First-principles data

Crystal & Space group & System & Functional & Remark & Result \\
\hline
Ta & Im-3m, cubic & - & RPBE & not checked against measurements & ballistic-limit conductance per cross-sectional area, current crossing the (001) plane 1.74 ×10¹⁵ S/m²; ballistic-limit conductance per cross-sectional area, current crossing the (110) plane 1.69 ×10¹⁵ S/m²; ballistic-limit conductance per cross-sectional area, current crossing the (111) plane 1.69 ×10¹⁵ S/m²; average Sharvin conductance per unit area over all plane orientations 1.71 ×10¹⁵ S/m² \\
L12 ScIn$_{3}$ & - & r2SCAN-optimized geometry & HSE06 & - & ballistic-limit conductance per cross-sectional area, current crossing the (001) plane 0.689 ×10¹⁵ S/m²; ballistic-limit conductance per cross-sectional area, current crossing the (110) plane 0.683 ×10¹⁵ S/m²; ballistic-limit conductance per cross-sectional area, current crossing the (111) plane 0.671 ×10¹⁵ S/m² \\
δ-ZrH$_{2}$ & Fm-3m, cubic & r2SCAN-optimized geometry & HSE06 & the lattice has imaginary phonons at 295 K in one or more functionals & ballistic-limit conductance per cross-sectional area, current crossing the (001) plane 0.543 ×10¹⁵ S/m²; ballistic-limit conductance per cross-sectional area, current crossing the (110) plane 0.557 ×10¹⁵ S/m²; ballistic-limit conductance per cross-sectional area, current crossing the (111) plane 0.565 ×10¹⁵ S/m² \\
CrB-type HfAl & - & - & HSE06 & not checked against measurements & ballistic-limit conductance per cross-sectional area, current crossing the (001) plane 0.427 ×10¹⁵ S/m²; ballistic-limit conductance per cross-sectional area, current crossing the (100) plane 0.822 ×10¹⁵ S/m²; ballistic-limit conductance per cross-sectional area, current crossing the (010) plane 0.392 ×10¹⁵ S/m²; ballistic-limit conductance per cross-sectional area, current crossing the (110) plane 0.803 ×10¹⁵ S/m²; ballistic-limit conductance per cross-sectional area, current crossing the (101) plane 0.736 ×10¹⁵ S/m²; ballistic-limit conductance per cross-sectional area, current crossing the (011) plane 0.422 ×10¹⁵ S/m² \\
LuPd$_{2}$Ge & Pnma, orthorhombic & structure relaxed with r2SCAN, axes chosen so that a > b > c & HSE06 & - & ballistic-limit conductance per cross-sectional area, current crossing the (111) plane 0.212 ×10¹⁵ S/m² \\
L21 Pd$_{2}$HfAl & - & - & TASK & not checked against measurements; the lattice has imaginary phonons at 295 K in one or more functionals & ballistic-limit conductance per cross-sectional area, current crossing the (001) plane 0.606 ×10¹⁵ S/m²; ballistic-limit conductance per cross-sectional area, current crossing the (110) plane 0.691 ×10¹⁵ S/m²; ballistic-limit conductance per cross-sectional area, current crossing the (111) plane 0.744 ×10¹⁵ S/m²; average Sharvin conductance per unit area over all plane orientations 0.690 ×10¹⁵ S/m² \\
YNiSn & Pnma, orthorhombic & r²SCAN meta-GGA geometry, axes labelled c, a, b from longest to shortest & LAK & - & ballistic-limit conductance per cross-sectional area, current crossing the (001) plane 0.334 ×10¹⁵ S/m²; ballistic-limit conductance per cross-sectional area, current crossing the (100) plane 0.378 ×10¹⁵ S/m²; ballistic-limit conductance per cross-sectional area, current crossing the (010) plane 0.540 ×10¹⁵ S/m²; ballistic-limit conductance per cross-sectional area, current crossing the (110) plane 0.497 ×10¹⁵ S/m²; ballistic-limit conductance per cross-sectional area, current crossing the (101) plane 0.361 ×10¹⁵ S/m²; ballistic-limit conductance per cross-sectional area, current crossing the (011) plane 0.506 ×10¹⁵ S/m² \\
Pd$_{7}$P$_{3}$ & R-3, rhombohedral & r2SCAN-optimized geometry & r2SCAN & - & ballistic-limit conductance per cross-sectional area, current crossing the (0001) plane 0.351 ×10¹⁵ S/m²; ballistic-limit conductance per cross-sectional area, current crossing the (10-10) plane 0.326 ×10¹⁵ S/m²; ballistic-limit conductance per cross-sectional area, current crossing the (11-20) plane 0.324 ×10¹⁵ S/m²; ballistic-limit conductance per cross-sectional area, current crossing the (10-11) plane 0.345 ×10¹⁵ S/m² \\
MoNiP & P-62m, hexagonal & r2SCAN-optimized geometry & r2SCAN & - & ballistic-limit conductance per cross-sectional area, current crossing the (0001) plane 0.435 ×10¹⁵ S/m²; ballistic-limit conductance per cross-sectional area, current crossing the (10-10) plane 0.457 ×10¹⁵ S/m²; ballistic-limit conductance per cross-sectional area, current crossing the (11-20) plane 0.458 ×10¹⁵ S/m²; ballistic-limit conductance per cross-sectional area, current crossing the (10-11) plane 0.450 ×10¹⁵ S/m² \\
LaNi$_{2}$Al$_{3}$ & Cmcm, orthorhombic & structure relaxed with r2SCAN, axes chosen so that a > b > c & PBEsol & - & ballistic-limit conductance per cross-sectional area, current crossing the (111) plane 0.382 ×10¹⁵ S/m² \\
ScRh$_{3}$Si$_{7}$ & R-3c, rhombohedral & r2SCAN-optimized geometry & HSE06 & - & ballistic-limit conductance per cross-sectional area, current crossing the (0001) plane 0.0507 ×10¹⁵ S/m²; ballistic-limit conductance per cross-sectional area, current crossing the (10-10) plane 0.0954 ×10¹⁵ S/m²; ballistic-limit conductance per cross-sectional area, current crossing the (11-20) plane 0.0937 ×10¹⁵ S/m²; ballistic-limit conductance per cross-sectional area, current crossing the (10-11) plane 0.0938 ×10¹⁵ S/m² \\
Ti3Pt5 & Ibam & r2SCAN structure, axes a < c < b & HSE06 & - & ballistic-limit conductance per cross-sectional area, current crossing the (111) plane 0.379 ×10¹⁵ S/m² \\
Cu3AsS4 & P-43m & r2SCAN structure & LAK & - & ballistic-limit conductance per cross-sectional area, current crossing the (001) plane 0.152 ×10¹⁵ S/m²; ballistic-limit conductance per cross-sectional area, current crossing the (110) plane 0.157 ×10¹⁵ S/m²; ballistic-limit conductance per cross-sectional area, current crossing the (111) plane 0.153 ×10¹⁵ S/m² \\
RuSb & Pnma, orthorhombic & r²SCAN meta-GGA geometry, axes labelled c, a, b from longest to shortest & LAK & - & ballistic-limit conductance per cross-sectional area, current crossing the (001) plane 0.537 ×10¹⁵ S/m²; ballistic-limit conductance per cross-sectional area, current crossing the (100) plane 0.530 ×10¹⁵ S/m²; ballistic-limit conductance per cross-sectional area, current crossing the (010) plane 0.679 ×10¹⁵ S/m²; ballistic-limit conductance per cross-sectional area, current crossing the (110) plane 0.672 ×10¹⁵ S/m²; ballistic-limit conductance per cross-sectional area, current crossing the (101) plane 0.505 ×10¹⁵ S/m²; ballistic-limit conductance per cross-sectional area, current crossing the (011) plane 0.688 ×10¹⁵ S/m² \\
BaAg & Pnma & r2SCAN structure, axes b < c < a & LAK & - & ballistic-limit conductance per cross-sectional area, current crossing the (001) plane 0.231 ×10¹⁵ S/m²; ballistic-limit conductance per cross-sectional area, current crossing the (100) plane 0.209 ×10¹⁵ S/m²; ballistic-limit conductance per cross-sectional area, current crossing the (010) plane 0.265 ×10¹⁵ S/m²; ballistic-limit conductance per cross-sectional area, current crossing the (110) plane 0.258 ×10¹⁵ S/m²; ballistic-limit conductance per cross-sectional area, current crossing the (101) plane 0.230 ×10¹⁵ S/m²; ballistic-limit conductance per cross-sectional area, current crossing the (011) plane 0.258 ×10¹⁵ S/m² \\
Ca$_{5}$Ir & Pnma, orthorhombic & structure optimized with r2SCAN, axes chosen so that b > a > c & PBEsol & - & ballistic-limit conductance per cross-sectional area, current crossing the (001) plane 0.250 ×10¹⁵ S/m²; ballistic-limit conductance per cross-sectional area, current crossing the (100) plane 0.241 ×10¹⁵ S/m²; ballistic-limit conductance per cross-sectional area, current crossing the (010) plane 0.235 ×10¹⁵ S/m²; ballistic-limit conductance per cross-sectional area, current crossing the (110) plane 0.239 ×10¹⁵ S/m²; ballistic-limit conductance per cross-sectional area, current crossing the (101) plane 0.236 ×10¹⁵ S/m²; ballistic-limit conductance per cross-sectional area, current crossing the (011) plane 0.250 ×10¹⁵ S/m² \\
CsCl-type OsAl & - & r2SCAN-optimized geometry & r2SCAN + SOC & - & ballistic-limit conductance per cross-sectional area, current crossing the (001) plane 1.20 ×10¹⁵ S/m²; ballistic-limit conductance per cross-sectional area, current crossing the (110) plane 1.24 ×10¹⁵ S/m²; ballistic-limit conductance per cross-sectional area, current crossing the (111) plane 1.24 ×10¹⁵ S/m² \\
Na2Tl & C2221 & r2SCAN structure, axes a < c < b & PBEsol & - & ballistic-limit conductance per cross-sectional area, current crossing the (111) plane 0.0663 ×10¹⁵ S/m² \\
NbRuP & Pnma & r2SCAN structure, axes b < a < c & r2SCAN & - & ballistic-limit conductance per cross-sectional area, current crossing the (111) plane 0.199 ×10¹⁵ S/m² \\
CdMo$_{6}$S$_{8}$ & R-3, rhombohedral & r2SCAN-optimized geometry & PBEsol & - & ballistic-limit conductance per cross-sectional area, current crossing the (0001) plane 0.247 ×10¹⁵ S/m²; ballistic-limit conductance per cross-sectional area, current crossing the (10-10) plane 0.224 ×10¹⁵ S/m²; ballistic-limit conductance per cross-sectional area, current crossing the (11-20) plane 0.223 ×10¹⁵ S/m²; ballistic-limit conductance per cross-sectional area, current crossing the (10-11) plane 0.243 ×10¹⁵ S/m² \\
ScFeB$_{4}$ & Pbam, orthorhombic & structure optimized with r2SCAN, axes chosen so that b > a > c & PBEsol & - & ballistic-limit conductance per cross-sectional area, current crossing the (111) plane 0.352 ×10¹⁵ S/m² \\
Y$_{2}$AlGe$_{3}$ & Pnma, orthorhombic & r²SCAN meta-GGA geometry, axes labelled c, a, b from longest to shortest & HSE06 & - & ballistic-limit conductance per cross-sectional area, current crossing the (001) plane 0.177 ×10¹⁵ S/m²; ballistic-limit conductance per cross-sectional area, current crossing the (100) plane 0.371 ×10¹⁵ S/m²; ballistic-limit conductance per cross-sectional area, current crossing the (010) plane 0.190 ×10¹⁵ S/m²; ballistic-limit conductance per cross-sectional area, current crossing the (110) plane 0.274 ×10¹⁵ S/m²; ballistic-limit conductance per cross-sectional area, current crossing the (101) plane 0.354 ×10¹⁵ S/m²; ballistic-limit conductance per cross-sectional area, current crossing the (011) plane 0.189 ×10¹⁵ S/m² \\
Hf$_{2}$CuGe$_{4}$ & Cmcm, orthorhombic & structure optimized with r2SCAN, axes chosen so that b > a > c & r2SCAN + SOC & - & ballistic-limit conductance per cross-sectional area, current crossing the (111) plane 0.342 ×10¹⁵ S/m² \\
LaCuSb$_{2}$ & P4/nmm, tetragonal & r2SCAN-optimized geometry & LAK & without dispersion, so weakly bound layers or chains may lie too far apart & ballistic-limit conductance per cross-sectional area, current crossing the (001) plane 0.105 ×10¹⁵ S/m²; ballistic-limit conductance per cross-sectional area, current crossing the (100) plane 0.446 ×10¹⁵ S/m²; ballistic-limit conductance per cross-sectional area, current crossing the (110) plane 0.387 ×10¹⁵ S/m²; ballistic-limit conductance per cross-sectional area, current crossing the (101) plane 0.415 ×10¹⁵ S/m²; ballistic-limit conductance per cross-sectional area, current crossing the (111) plane 0.373 ×10¹⁵ S/m² \\
orthorhombic Y$_{3}$Ge$_{5}$ & - & crystal structure from r2SCAN, cell edges a, c, b in order of increasing length & LAK & - & ballistic-limit conductance per cross-sectional area, current crossing the (001) plane 0.151 ×10¹⁵ S/m²; ballistic-limit conductance per cross-sectional area, current crossing the (100) plane 0.220 ×10¹⁵ S/m²; ballistic-limit conductance per cross-sectional area, current crossing the (010) plane 0.324 ×10¹⁵ S/m²; ballistic-limit conductance per cross-sectional area, current crossing the (110) plane 0.237 ×10¹⁵ S/m²; ballistic-limit conductance per cross-sectional area, current crossing the (101) plane 0.221 ×10¹⁵ S/m²; ballistic-limit conductance per cross-sectional area, current crossing the (011) plane 0.248 ×10¹⁵ S/m² \\
Y$_{2}$Rh$_{3}$Sn$_{5}$ & Cmc2$_{1}$, orthorhombic & crystal structure from r2SCAN, cell edges a, c, b in order of increasing length & HSE06 & - & ballistic-limit conductance per cross-sectional area, current crossing the (001) plane 0.223 ×10¹⁵ S/m²; ballistic-limit conductance per cross-sectional area, current crossing the (100) plane 0.529 ×10¹⁵ S/m²; ballistic-limit conductance per cross-sectional area, current crossing the (010) plane 0.126 ×10¹⁵ S/m²; ballistic-limit conductance per cross-sectional area, current crossing the (110) plane 0.522 ×10¹⁵ S/m²; ballistic-limit conductance per cross-sectional area, current crossing the (101) plane 0.477 ×10¹⁵ S/m²; ballistic-limit conductance per cross-sectional area, current crossing the (011) plane 0.220 ×10¹⁵ S/m² \\
mitrofanovite Pt3Te4 & R-3m & r2SCAN structure & r2SCAN & without dispersion, so weakly bound layers or chains may lie too far apart & ballistic-limit conductance per cross-sectional area, current crossing the (0001) plane 0.233 ×10¹⁵ S/m²; ballistic-limit conductance per cross-sectional area, current crossing the (10-10) plane 0.406 ×10¹⁵ S/m²; ballistic-limit conductance per cross-sectional area, current crossing the (11-20) plane 0.400 ×10¹⁵ S/m²; ballistic-limit conductance per cross-sectional area, current crossing the (10-11) plane 0.407 ×10¹⁵ S/m² \\
Y$_{3}$In$_{5}$ & Cmcm, orthorhombic & r²SCAN meta-GGA geometry, axes labelled c, a, b from longest to shortest & r2SCAN & - & ballistic-limit conductance per cross-sectional area, current crossing the (001) plane 0.335 ×10¹⁵ S/m²; ballistic-limit conductance per cross-sectional area, current crossing the (100) plane 0.348 ×10¹⁵ S/m²; ballistic-limit conductance per cross-sectional area, current crossing the (010) plane 0.265 ×10¹⁵ S/m²; ballistic-limit conductance per cross-sectional area, current crossing the (110) plane 0.302 ×10¹⁵ S/m²; ballistic-limit conductance per cross-sectional area, current crossing the (101) plane 0.331 ×10¹⁵ S/m²; ballistic-limit conductance per cross-sectional area, current crossing the (011) plane 0.303 ×10¹⁵ S/m² \\
hcp Zn & - & - & LAK & not checked against measurements & ballistic-limit conductance per cross-sectional area, current crossing the (0001) plane 0.818 ×10¹⁵ S/m²; ballistic-limit conductance per cross-sectional area, current crossing the (10-10) plane 0.680 ×10¹⁵ S/m²; ballistic-limit conductance per cross-sectional area, current crossing the (11-20) plane 0.723 ×10¹⁵ S/m²; ballistic-limit conductance per cross-sectional area, current crossing the (10-11) plane 0.736 ×10¹⁵ S/m²; average Sharvin conductance per unit area over all plane orientations 0.766 ×10¹⁵ S/m² \\
NbIr & Pmma, orthorhombic & - & TASK & not checked against measurements; the lattice has imaginary phonons at 295 K in one or more functionals & ballistic-limit conductance per cross-sectional area, current crossing the (111) plane 1.00 ×10¹⁵ S/m²; average Sharvin conductance per unit area over all plane orientations 0.906 ×10¹⁵ S/m² \\
CsHg2 & Imma & r2SCAN structure, axes a < b < c & PBEsol & - & ballistic-limit conductance per cross-sectional area, current crossing the (001) plane 0.241 ×10¹⁵ S/m²; ballistic-limit conductance per cross-sectional area, current crossing the (100) plane 0.311 ×10¹⁵ S/m²; ballistic-limit conductance per cross-sectional area, current crossing the (010) plane 0.244 ×10¹⁵ S/m²; ballistic-limit conductance per cross-sectional area, current crossing the (110) plane 0.296 ×10¹⁵ S/m²; ballistic-limit conductance per cross-sectional area, current crossing the (101) plane 0.279 ×10¹⁵ S/m²; ballistic-limit conductance per cross-sectional area, current crossing the (011) plane 0.244 ×10¹⁵ S/m² \\
L21 Cu$_{2}$TiAl & - & - & LAK & not checked against measurements & ballistic-limit conductance per cross-sectional area, current crossing the (001) plane 0.599 ×10¹⁵ S/m²; ballistic-limit conductance per cross-sectional area, current crossing the (110) plane 0.642 ×10¹⁵ S/m²; ballistic-limit conductance per cross-sectional area, current crossing the (111) plane 0.687 ×10¹⁵ S/m²; average Sharvin conductance per unit area over all plane orientations 0.650 ×10¹⁵ S/m² \\